According to r2SCAN+rVV10 with HSE06 band edges, a cubic cadmium sulfide (110)/tetragonal copper gallium telluride (110) heterostructure has a ΔE_v (CdS relative to CuGaTe2) of -1.59 eV.